First-principles data

crystal & symmetry & method & result \\
\hline
CuLuRbSe3 & Cmcm, no. 63 & r²SCAN+rVV10 & average QTAIM atomic volume of Rb 26.9 Å³; average QTAIM atomic volume of Lu 14.0 Å³; average QTAIM atomic volume of Cu 14.0 Å³; average QTAIM atomic volume of Se 33.7 Å³ \\
Rh2Ni2Gd3Si4 & Immm, no. 71 & DFT (r2SCAN) & average QTAIM atomic volume of Gd 17.0 Å³; average QTAIM atomic volume of Ni 17.9 Å³; average QTAIM atomic volume of Rh 18.7 Å³; average QTAIM atomic volume of Si 17.0 Å³ \\